DFT results

formula & symmetry & method & result \\
\hline
monoclinic Mo$_2$ThCsO$_8$Cl & #14 & DFT-r2SCAN & mean net atomic charge of Cs from Bader analysis 0.90 e; mean net atomic charge of Th from Bader analysis 2.92 e; mean net atomic charge of Mo from Bader analysis 2.74 e; mean net atomic charge of O from Bader analysis -1.07 e; mean net atomic charge of Cl from Bader analysis -0.77 e \\
NiAsS & Pmn21 & DFT-r2SCAN & mean net atomic charge of Ni from Bader analysis 0.41 e; mean net atomic charge of As from Bader analysis 0.23 e; mean net atomic charge of S from Bader analysis -0.63 e \\
orthorhombic Sn$_4$AuBa & #63 & DFT-r2SCAN & mean net atomic charge of Ba from Bader analysis 1.21 e; mean net atomic charge of Au from Bader analysis -0.99 e; mean net atomic charge of Sn from Bader analysis -0.06 e \\
monoclinic Pt$_2$Sc & #12 & DFT-r2SCAN & mean net atomic charge of Sc from Bader analysis 1.69 e; mean net atomic charge of Pt from Bader analysis -0.84 e \\
cubic InAuMgSc & #216 & DFT-r2SCAN & mean net atomic charge of Sc from Bader analysis 1.50 e; mean net atomic charge of Mg from Bader analysis 1.57 e; mean net atomic charge of Au from Bader analysis -1.97 e; mean net atomic charge of In from Bader analysis -1.11 e \\
Zr6AgAu & Pm-3 & DFT-r2SCAN & mean net atomic charge of Zr from Bader analysis 0.70 e; mean net atomic charge of Ag from Bader analysis -1.85 e; mean net atomic charge of Au from Bader analysis -2.37 e \\
Na2Pt(SeO3)2 & C2/m & DFT-r2SCAN & mean net atomic charge of Na from Bader analysis 0.89 e; mean net atomic charge of Pt from Bader analysis 0.93 e; mean net atomic charge of Se from Bader analysis 2.00 e; mean net atomic charge of O from Bader analysis -1.12 e \\
monoclinic W$_2$Fe$_3$Ba$_5$O$_{15}$ & #12 & r²SCAN+U & mean net atomic charge of Ba from Bader analysis 1.59 e; mean net atomic charge of Fe from Bader analysis 1.77 e; mean net atomic charge of W from Bader analysis 3.14 e; mean net atomic charge of O from Bader analysis -1.30 e \\
tetragonal ScPSe & #129 & DFT-r2SCAN & mean net atomic charge of Sc from Bader analysis 1.72 e; mean net atomic charge of P from Bader analysis -0.59 e; mean net atomic charge of Se from Bader analysis -1.13 e \\
Ba2CaCu3O6 & P4/mmm & r²SCAN+U & mean net atomic charge of Ba from Bader analysis 1.55 e; mean net atomic charge of Ca from Bader analysis 1.58 e; mean net atomic charge of Cu from Bader analysis 0.90 e; mean net atomic charge of O from Bader analysis -1.23 e \\
triclinic C$_{19}$H$_{16}$O$_3$ & #2 & r²SCAN+rVV10 & mean net atomic charge of C from Bader analysis 0.14 e; mean net atomic charge of H from Bader analysis 0.05 e; mean net atomic charge of O from Bader analysis -1.18 e \\
Sc8BiSb5 & I-4 & DFT-r2SCAN & mean net atomic charge of Sc from Bader analysis 1.40 e; mean net atomic charge of Bi from Bader analysis -1.74 e; mean net atomic charge of Sb from Bader analysis -1.89 e \\
orthorhombic ZnCu$_3$Sr$_4$ & #25 & DFT-r2SCAN & mean net atomic charge of Sr from Bader analysis 1.21 e; mean net atomic charge of Cu from Bader analysis -1.23 e; mean net atomic charge of Zn from Bader analysis -1.14 e \\
AuIn2Te & R-3m, rhombohedral & r²SCAN+rVV10 & mean net atomic charge of Au from Bader analysis -0.81 e; mean net atomic charge of In from Bader analysis 0.73 e; mean net atomic charge of Te from Bader analysis -0.65 e \\
monoclinic La$_2$OS$_2$ & #14 & DFT-r2SCAN & mean net atomic charge of La from Bader analysis 2.00 e; mean net atomic charge of O from Bader analysis -1.36 e; mean net atomic charge of S from Bader analysis -1.33 e \\
Sr12Au6N & R-3 & DFT-r2SCAN & mean net atomic charge of Sr from Bader analysis 1.24 e; mean net atomic charge of Au from Bader analysis -2.12 e; mean net atomic charge of N from Bader analysis -2.11 e \\